lithium indium aluminum sulfide (Li<sub>2</sub>InAlS<sub>4</sub>) (I-4), neutral In<sub>Al</sub>, 32-atom cell, μ<sub>i</sub> = μ<sub>i</sub>(pure element) by PW91 (remark: doubtful: it includes the strain energy of another functional's geometry) => formation energy 1.70 eV
hafnium platinum selenide (HfPtSe<sub>4</sub>) (P-3m1), neutral Cu<sub>i</sub>, 24-atom cell, μ<sub>i</sub> = μ<sub>i</sub>(pure element) by rev-vdW-DF2 => formation energy 0.52 eV
CdBe<sub>4</sub>S<sub>3</sub>Se<sub>2</sub> (Cm), neutral V<sub>Be</sub> (site 2 of 4), 30-atom cell, μ<sub>i</sub> = μ<sub>i</sub>(pure element) by SCAN (remark: doubtful: it includes the strain energy of another functional's geometry) => formation energy 4.10 eV
AgAl intermetallic (R-3m), neutral V<sub>Ag</sub>, 32-atom cell, Al-rich growth conditions by r²SCAN+D3(BJ)-ATM => formation energy 0.69 eV
In2GaN3 (P3m1), neutral Ga vacancy (site 2 of 2), 36-atom cell, from the pure elements by SevenNet-0+D3(BJ) (machine-learned potential) => formation energy 6.73 eV
Co5Pd (Cm), neutral Co vacancy (site 4 of 5), 36-atom cell, Pd-rich by r2SCAN (remark: doubtful: it includes the strain energy of another functional's geometry) => formation energy 1.81 eV
GeSiN<sub>2</sub>O (P2<sub>1</sub>), neutral Li<sub>i</sub>, 30-atom cell, μ<sub>i</sub> = μ<sub>i</sub>(pure element) by PBEsol => formation energy 0.40 eV
γ-Mg<sub>2</sub>GeO<sub>4</sub>, neutral V<sub>Mg</sub>, 28-atom cell, μ<sub>i</sub> = μ<sub>i</sub>(pure element) by PBEsol => formation energy 8.81 eV
ferroelectric LiTaO3 (R3c), neutral O vacancy, 40-atom cell, from the pure elements by MACE-MPA-0+D3(BJ) (machine-learned potential) => formation energy 6.58 eV
lead zirconium titanium oxide (Pb<sub>2</sub>ZrTiO<sub>6</sub>) (P4mm), neutral V<sub>O</sub> (next to 1 Ti), 30-atom cell, μ<sub>i</sub> = μ<sub>i</sub>(pure element) by MACE-MPA-0 (machine-learned potential) => formation energy 4.88 eV
silver indium chromium oxide (AgInCr<sub>2</sub>O<sub>8</sub>) (I-4), neutral Ag<sub>Cr</sub> (site 2 of 2), 24-atom cell, μ<sub>i</sub> = μ<sub>i</sub>(pure element) by PBE (remark: doubtful) => formation energy 10.17 eV
W<sub>2</sub>V<sub>2</sub>S<sub>5</sub>Te<sub>3</sub> (Cm), neutral Vac<sub>S</sub> (site 2 of 5), 24-atom cell, μ<sub>i</sub> = μ<sub>i</sub>(pure element) by PBE+D3(BJ) => formation energy 3.64 eV